Calculations on neutral Cu in an interstitial position (Cu$_{\mathrm{i}}$) in ZnGeCSe [I2$_1$2$_1$2$_1$] (pure-element reservoirs, 32-atom supercell) with DFT (PBEsol) yield a formation energy of 1.78 eV. In the lab, bulk GeO2 (rutile, P42/mnm) shows a band gap of 4.68 eV. Calculations on the (101) surface of argutite (GeO$_2$) (d$_{slab}$ = 9.6 Å) with HSE06@PBE yield a computed band gap of 2.93 eV.